Calculated properties

HSE06 run on Ge3Pb5 in Fmm2 (remark: doubtful: it includes the strain energy of another functional's geometry) finished: formation energy = 0.3 eV/atom
r2SCAN+D3(BJ)-ATM run on HfMoO4 in #141 finished: formation energy = -2.8 eV/atom
r2SCAN run on Cs2InCrCl6 in #225 (remark: not the ground state) finished: formation energy = -1.8 eV/atom
r2SCAN run on Cd3Hg3S4Se2 in #1 finished: formation energy = -0.5 eV/atom
BLYP run on HfNi3Zn2 in #164 (remark: doubtful: it includes the strain energy of another functional's geometry) finished: formation energy = -0.3 eV/atom
r2SCAN+D3(BJ) run on HfZrVSe6 in #146 finished: formation energy = -1.3 eV/atom
r2SCAN run on Y2BiSbO6 in R3 finished: formation energy = -2.6 eV/atom
HSE06 run on Zn5S4Te in I-4 finished: formation energy = -0.9 eV/atom
MACE-MPA-0 (machine-learned potential) run on BaCu2InS4 in #121 finished: formation energy = -0.8 eV/atom
PBEsol run on LaScPd5PtSi in #8 finished: formation energy = -0.9 eV/atom
HSE06 run on Zr8C2SO in #12 finished: formation energy = -1.1 eV/atom
PET-OMat-S (machine-learned potential) run on YCuAl in #189 finished: formation energy = -0.5 eV/atom
optB88-vdW run on Ba3Se2Po in P-3m1 (remark: doubtful: it includes the strain energy of another functional's geometry) finished: formation energy = -2.0 eV/atom
LDA run on Y2Pd2Cu3 in C2/m (remark: doubtful: it includes the strain energy of another functional's geometry) finished: formation energy = -0.5 eV/atom
PET-OMat-S (machine-learned potential) run on Sn6PbGeSi4 in #21 finished: formation energy = 0.2 eV/atom
MACE-MPA-0 (machine-learned potential) run on V2Mo5 in C2/m finished: formation energy = -0.1 eV/atom